| Compound | Space group | Method | States at the Fermi level [per eV per atom] |
|---|---|---|---|
| TiNiSi-type MnNiSi | - | r2SCAN | 0.24 |
| Ta-Ni compound Ta₅Ni | C2/m, #12 | r2SCAN | 0.80 |